Compound & Space group & Case & Theory & Result \\
\hline
LiHfIrSn & F-43m & - & GGA-PBEsol & elastic constant C44 111.8 GPa; Poisson's ratio (Hill average) 0.279; longitudinal speed of sound in a polycrystal 4.601 km/s; transverse speed of sound in a polycrystal 2.548 km/s; elastic Debye temperature 333.1 K \\
strontium zirconium oxide & P2$_{1}$/m & - & PBE0 & computed band gap 6.0 eV \\
ZrZn$_{2}$Ga & P4/mmm & - & HSE06 hybrid DFT & computed band gap 0.0 eV \\
ZrRu$_{4}$Si$_{3}$ & P4/mmm & - & MACE-MPA-0 (machine-learned potential) & energy of formation -0.7 eV per atom \\
Al$_{5}$As$_{4}$Sb & Imm2 & - & GGA-PBEsol & longitudinal speed of sound in a polycrystal 5.510 km/s; transverse speed of sound in a polycrystal 3.099 km/s; elastic Debye temperature 355.9 K \\
InGa$_{6}$P$_{7}$ & R3m & at 4 GPa & HSE06 hybrid DFT & computed band gap 1.8 eV \\
LaCuAl & P-62m & - & r2SCAN meta-GGA & resistivity from phonons at 300 K (in the basal plane) 144.5 μΩ cm; resistivity from phonons at 300 K (along c) 75.00 μΩ cm; electron-phonon coupling constant λ 0.724; electrons' mean free path at 300 K 3.402 nm \\
Cd5MgS4TeSe & Pm & - & r²SCAN+D3(BJ)-ATM & computed band gap 1.0 eV \\